DFT results

## WSe2/PtSe2 vdW heterojunction
HSE06 with r²SCAN's spin-orbit shift results
calculated bandgap of PtSe2: 1.74 eV
calculated bandgap of WSe2: 1.72 eV

## 1L-SnSe2/Rh(111)
r²SCAN+rVV10 results
remark: the sheet didn't stay whole
unrelaxed separation energy per unit area: 5.02 J/m^2
interlayer distance: 1.87 Å
WF of the contact: 5.26 eV
sheet-induced vacuum level shift: -0.160 eV

## hexagonal ZnS(10-10) [4H polytype] on a cubic PbSe(111) substrate
r²SCAN+rVV10 with HSE06 band edges results
valence band discontinuity ΔEv (positive if higher in ZnS): -1.86 eV
conduction band discontinuity ΔEc (positive if higher in ZnS): 1.27 eV

## Hf3ZrO8 (P2)
r2SCAN meta-GGA results
ρ: 8.48 g/cm³
decomposition energy ΔEd (compound minus competing phases): 31 meV per atom
cohesive energy of the solid: 7.71 eV/atom

## Fm-3m MgO(100) on P63/m Si3N4(10-10)
r²SCAN+rVV10 with HSE06 band edges results
valence band discontinuity ΔEv (positive if higher in MgO): -2.07 eV
conduction band discontinuity ΔEc (positive if higher in MgO): -1.16 eV

## cubic V(110) deposited on cubic AlAs(110)
r²SCAN+rVV10 results
remark: this method failed a lab check: work of separation
work of separation (WoS): 3.05 J/m^2

## monoclinic Pb2O3(10-1) on a monoclinic SrBiO3(010) substrate
r²SCAN+rVV10 with HSE06 band edges results
valence band discontinuity ΔEv (positive if higher in Pb2O3): -0.920 eV
conduction band discontinuity ΔEc (positive if higher in Pb2O3): -0.0224 eV

## tetragonal TiAl(001) deposited on rhombohedral Ni3Se2(10-11)
r²SCAN+rVV10 results
work of separation (WoS): 3.38 J/m^2
d_min (film–substrate): 2.43 Å
work function difference (TiAl minus Ni3Se2): 0.0877 eV

## cubic BP(110) deposited on orthorhombic BaSiN2(010)
r²SCAN+rVV10 results
work of separation (WoS): 0.697 J/m^2
d_min (film–substrate): 3.43 Å
dipole potential step across the interface: 2.99 eV

## TcFeAl (I4mm), (001) slab
r2SCAN meta-GGA results
γ_surf: 2.1 J/m^2

## PtSSe/In2Se3-tet vdW heterojunction
r²SCAN+rVV10 results
interlayer binding energy per unit area: 13.0 meV/Å^2
interlayer distance: 3.51 Å
interlayer dipole step: 0.0394 eV

## orthorhombic Gd3GaO6(110) deposited on trigonal BaMg2P2(10-11)
r²SCAN+rVV10 results
work of separation (WoS): 1.01 J/m^2
d_min (film–substrate): 2.02 Å
dipole potential step across the interface: -0.636 eV

## cubic NiAl(110) deposited on cubic BAs(110)
r²SCAN+rVV10 results
d_min (film–substrate): 2.12 Å
dipole potential step across the interface: -0.0460 eV

## MoxW1−xTe2 (x = 0.25)/MoSe2 vdW heterojunction
HSE06 with r²SCAN's spin-orbit shift results
calculated bandgap of MoSe2: 1.79 eV
calculated bandgap of Mo0.25W0.75Te2: 1.22 eV

## orthorhombic CsS(101) deposited on orthorhombic CdP2(110), coincidence cell 3
r²SCAN+rVV10 results
work of separation (WoS): 0.532 J/m^2
d_min (film–substrate): 2.61 Å
dipole potential step across the interface: -2.82 eV

## Fm-3m LiCl(100) on C2/c BiVO4(010)
r²SCAN+rVV10 results
work of separation (WoS): 0.693 J/m^2
d_min (film–substrate): 2.02 Å
dipole potential step across the interface: -0.115 eV

## P4/nmm Ba2OTe(001) on P21/m ZrS3(001), fit 2
r²SCAN+rVV10 results
work of separation (WoS): 0.369 J/m^2
d_min (film–substrate): 3.58 Å
dipole potential step across the interface: -0.628 eV

## hexagonal YGa2(0001) deposited on TiSi2(010) [Fddd], coincidence cell 4
r²SCAN+rVV10 results
work of separation (WoS): 2.59 J/m^2
d_min (film–substrate): 2.79 Å
work function difference (YGa2 minus TiSi2): -0.714 eV

## cubic YNi2(100) deposited on cubic ZnS(100)
r²SCAN+rVV10 results
d_min (film–substrate): 2.19 Å
dipole potential step across the interface: -3.24 eV

## P-4m2 AlInP2(100) [zincblende (110)] on Fd-3m Si(110), fit 3
r²SCAN+rVV10 results
work of separation (WoS): 2.75 J/m^2
d_min (film–substrate): 2.27 Å
dipole potential step across the interface: -0.284 eV

## hexagonal ZrNi3(0001) deposited on cubic CdTe(111)B, coincidence cell 2
r²SCAN+rVV10 results
remark: this method failed a lab check: work of separation
work of separation (WoS): 1.98 J/m^2

## I4/mmm WSi2(101) on R-3m Sr3P2O8(01-15), fit 2
r²SCAN+rVV10 with HSE06 band edges results
remark: this method failed a lab check: a barrier's change between two metals on one substrate
electron injection barrier: 3.03 eV
hole injection barrier: 4.50 eV

## KBaHg6 (P-6m2), (10-11) surface
r2SCAN meta-GGA results
γ_surf: 0.4 J/m^2

## cubic Au(111) deposited on trigonal HfS2(0001)
r²SCAN+rVV10 results
d_min (film–substrate): 2.90 Å
dipole potential step across the interface: 0.217 eV

## tetragonal TaAs(103) deposited on hexagonal Mg(10-10)
r²SCAN+rVV10 results
work of separation (WoS): 1.49 J/m^2
d_min (film–substrate): 2.51 Å
work function difference (TaAs minus Mg): 1.24 eV

## rhombohedral Th3N4(0001) deposited on cubic GaAs(111)B
r²SCAN+rVV10 results
work of separation (WoS): 1.30 J/m^2
d_min (film–substrate): 1.84 Å
dipole potential step across the interface: -0.748 eV

## junction between InxGa1−xN (x = 0.3125) and InxGa1−xN (x = 0.1875), (0001) orientation, at the in-plane lattice constant of ZnO
HSE06 + SOC results
conduction band discontinuity ΔEc (positive if higher in In0.1875Ga0.8125N): 0.282 eV
calculated bandgap of In0.3125Ga0.6875N: 1.98 eV
calculated bandgap of In0.1875Ga0.8125N: 2.40 eV

## SnSb2Te4/phosphorene vdW heterojunction
r²SCAN+rVV10 with HSE06 band edges results
conduction band discontinuity ΔEc (positive if higher in SnSb2Te4): -0.634 eV

## cubic InP(110) on a tetragonal Bi2O2Te(103) substrate
r²SCAN+rVV10 with HSE06 band edges results
valence band discontinuity ΔEv (positive if higher in InP): -0.382 eV
conduction band discontinuity ΔEc (positive if higher in InP): 0.798 eV

## cubic BaO(100) on a tetragonal BaMoO4(112) substrate, coincidence cell 2
r²SCAN+rVV10 with HSE06 band edges results
valence band discontinuity ΔEv (positive if higher in BaO): 3.07 eV
conduction band discontinuity ΔEc (positive if higher in BaO): 0.770 eV

## cubic LiGa(110) on cubic CdSe(110)
r²SCAN+rVV10 with HSE06 band edges results
remark: this method failed a lab check: a barrier's change between two metals on one substrate
electron injection barrier: -0.815 eV
hole injection barrier: 2.21 eV

## P-421m BaSe3(001) on R-3m NaHF2(01-12)
r²SCAN+rVV10 results
work of separation (WoS): 0.176 J/m^2
d_min (film–substrate): 3.00 Å
dipole potential step across the interface: 0.0784 eV